Simulation summary

Calculations on a 6-atom Cu cluster on TiN(111), with a full layer of O in the places of the next N, and H on one O in three (non-reacted adsorption configuration) with PBEsol (remark: the same calculation in r2SCAN+rVV10 missed its lab check; rests on an intact structure that is metastable against reacting with the surface; an idealized termination; the flat form isn't level) yield an energy of the heaped or upright form less the flat-lying form of -0.60 eV.

With rev-vdW-DF2, we obtain for a 5-atom Ru nucleus on low-cristobalite SiO₂(101) covered with 4.9 NH₂ per nm² (non-reacted adsorption configuration) (remark: the same calculation in r2SCAN+rVV10 missed its lab check; may include a change of the surface itself; the surface is metastable, as it has a lower form) an energy of the heaped or upright form less the flat-lying form of -2.03 eV.